Calculated properties

compound; space group; case; theory; remark; ηPV (638 nm laser illumination) [%]; Voc under 638 nm laser irradiation [V]; short-circuit current per unit incident power under 638 nm laser illumination [mA/W]; PV cell fill factor under monochromatic laser light at 638 nm [%]
K2CuP; Cmcm; light: 638, lifetime: 1, gap: HSE06, bands: semilocal, shift: -0.2; a photovoltaic cell's simulation (drift-diffusion from r2SCAN and HSE06, with an input set by hand); with an input set by hand; 15.6; 1.15; 256; 53
AlGaZnAs2Se; P3m1; light: 638, lifetime: 1, gap: HSE06, bands: semilocal; a photovoltaic cell's simulation (drift-diffusion, with HSE06's gap and AMSET on r2SCAN's bands); -; 55.5; 1.33; 495; 85